The neutral Mg vacancy (site 3 of 3) in intermetallic SrCa$_{2}$Mg$_{9}$ (R$\bar{3}$m) (48-atom cell, from the pure elements) was studied in HSE06 (remark: doubtful: it includes the strain energy of another functional's geometry), where its ΔE$_{f}$ equals 0.87 eV.